{"formula": "amorphous InGaZnO4 of low density (4.75 g/cm³)", "case": "O atom (bonded to 1 In, 1 Ga and 1 Zn; 3.69 Å from the defect) at an O vacancy holding one H (charge +1; as H on metal; the missing O was bonded to 3 In; nearest metals In at 2.0 Å, In at 2.2 Å, In at 2.3 Å, Ga at 3.2 Å and Zn at 3.6 Å)", "xc": "r²SCAN", "remark": "such values missed their lab check; a learned potential made the glass", "quadrupole coupling C_Q of ¹⁷O [MHz]": 3.82, "field-gradient asymmetry η": 0.66}